[rVV10] ScSb2Se2S2Br in C2/m, +2% uniaxial strain along [010]: lowest optical-branch frequency at the BZ center (negative for an imaginary mode) = 44.74 1/cm
[WC] Ta6C5 in C2/m: electronic density of states near the Fermi level (within about 0.4 eV) = 0.322 states/eV per atom